Simulation summary

monoclinic F4MgMn [#15] | r2SCAN+U | formation energy -3.36 eV per atom
triclinic AgCuF8Tl2 [#2] | DFT (r2SCAN) | formation energy -1.77 eV per atom
monoclinic Cd2ClP3 [#15] | DFT (r2SCAN) | formation energy -0.49 eV per atom
monoclinic Pt2STe3Y6 [#12] | r2SCAN+rVV10 | formation energy -1.61 eV per atom
orthorhombic AuBaTe3Y [#62] | r2SCAN+rVV10 | formation energy -1.45 eV per atom
trigonal BaO6PdSb [#149] | DFT (r2SCAN) | formation energy -1.48 eV per atom
LiBaB9O15 [R3c] | DFT (r2SCAN) | formation energy -2.70 eV per atom
monoclinic La4N2Te3 [#15] | r2SCAN+rVV10 | formation energy -1.90 eV per atom